[r2SCAN] Sc2ZrTaN5 (Pbam, no. 55): ΔHf = -1.77 eV per atom
[r2SCAN] ScTi3Co3Pd9 (R-3m, no. 166) (remark: the magnetic order is undecided): maximum local moment m_max = 1.61 μB, saturation magnetisation μ_0M_s = 0.16 T, abs(P(EF)) = 72 %, energy of the lowest non-ferromagnetic order relative to the ferromagnetic state = 3 meV per magnetic atom
[r2SCAN] GaMoO2 (P-6m2, no. 187): magnetic moment = 0.00 μB per atom
[r2SCAN] Mn2Ti6N9 (P-31m, no. 162): magnetic moment = 0.53 μB per atom